Simulation summary

Zirconium replacing tantalum (Zr(Ta)) in tantalum pentoxide (Ta2O5) (Cmmm) (1/8 substitution) was studied in vdW-DF2 (remark: doubtful: it includes the strain energy of another functional's geometry), where its substitutional energy equals 0.5 eV.